{"formula": "Ag2MgInF7", "sg": "Imma", "case": "neutral In vacancy, In-rich", "xc": "r²SCAN", "formation energy [eV]": 8.39}
{"formula": "hexagonal UPt3", "case": "neutral U vacancy defect, U-rich conditions", "xc": "r²SCAN", "formation energy [eV]": 4.88}